DFT results

We ran harmonic transition-state theory on RPBE//rev-vdW-DF2 on the loss of one H atom from adsorbed H2O to the Mo(321) surface, leaving OH* and H*, at a bromine precoverage of 7.2 atoms per nm² (periodic surface cell of 1.11 square nanometres) and found that its 200 °C forward rate constant, log10(k/s⁻¹) is 7.4, its 300 °C forward rate constant, log10(k/s⁻¹) is 8.3, its 400 °C forward rate constant, log10(k/s⁻¹) is 9.0 and its log10 of the reverse reaction rate per site in s⁻¹ at unit coverages and 300 °C is -0.4.
We ran r2SCAN+rVV10 on adsorbed W(CO)6 on clean GaAs(110) (molecular adsorbate, areal density 0.74 nm⁻²) and found that its q_ads (Bader, net) is -0.06 e and its adsorption-induced vacuum level shift is -0.36 eV.
When the complex formed by a Mg substitutional on Si and a F substitutional on C (MgSi–FC) in 4H-SiC (4H polytype, charge -1, Cs symmetry, atom: the defect's F, with 1 Si and 1 Mg as neighbours) is calculated with RPBE at r2SCAN's lattice, the ω_E (stiffest axis, all other atoms clamped) is 615 1/cm.
When the recoil ejection of Br from the surface of initially bare monoclinic HfO2(-111), then modified (added HBr: 0.8 per nm²) (kick along the outward normal to the Br atom, which has 3 Br-Hf bonds to the surface and is outermost, 1.31 nm² cell at 0 K) is calculated with PBEsol on r2SCAN geometries (remark: not checked against measurements), the vertical dissociation energy for removing a neutral bromine atom at fixed geometry is 5.07 eV.
When Ti on Zr's site next to interstitial F in monoclinic ZrO2 in P21/c (charge -1) is calculated with r²SCAN, the QTAIM charge of a single O atom 1.3 Å away from the defect centre is -1.22 e, the QTAIM charge of a single O atom 2.0 Å away from the defect centre is -1.32 e, the QTAIM charge of a single O atom 2.1 Å away from the defect centre is -1.32 e, the QTAIM charge of a single O atom 2.2 Å away from the defect centre is -1.24 e, the QTAIM charge of a single Zr atom 2.2 Å away from the defect centre is 2.68 e and the QTAIM charge of a single Zr atom 2.4 Å away from the defect centre is 2.67 e.
We ran harmonic transition-state theory on RPBE//rev-vdW-DF2 on the surface step dmap* + HCOOH* → Hdmap* + HCOO* over the (111) facet of Ni (Hdmap: 1-dimethylamino-2-propanol, dmap: 1-dimethylamino-2-propoxide) (remark: no saddle was found on the path) and found that its log10 of the forward rate constant in s⁻¹ at 200 °C, per site at unit coverages is 5.7, its log10 of the forward rate constant in s⁻¹ at 300 °C, per site at unit coverages is 7.0, its log10 of the forward rate constant in s⁻¹ at 400 °C, per site at unit coverages is 7.9 and its log10 of the reverse reaction rate per site in s⁻¹ at unit coverages and 300 °C is 5.8.
We ran transition-state theory with Eckart tunneling on ωB97M-V//ωB97X-D3(BJ) on Ir(Me-amd)(CO)2(g) + OH(g) → Ir(CH3NC(CH2)NCH3)(CO)2(g) + H2O(g) (Me-amd: N,N'-dimethylacetamidinate) (remark: not checked against measurements; overstated, as the saddle lies below the reactants) and found that its log10(k_∞/cm³ molecule⁻¹ s⁻¹) at 100 °C is -11.9, its log10(k_∞/cm³ molecule⁻¹ s⁻¹) at 200 °C is -12.4, its log10(k_∞/cm³ molecule⁻¹ s⁻¹) at 300 °C is -12.7 and its log10(k_∞/cm³ molecule⁻¹ s⁻¹) at 400 °C is -12.9.
When a Ga atom (bonded to 4 O; 2.17 Å from the defect) at an O vacancy (charge +2; the missing O was bonded to 1 Ga and 3 Zn; nearest metals Zn at 2.0 Å, Zn at 2.0 Å, Ga at 2.2 Å, Zn at 2.8 Å and Ga at 3.0 Å) in a-InGaZnO (In:Ga:Zn = 1:3:6) is calculated with LAK on r2SCAN geometries (remark: such values missed their lab check; a learned potential made the glass; includes a lasting rearrangement of the glass), the quadrupole interaction constant C_Q of the ⁷¹Ga nucleus is -28.6 MHz.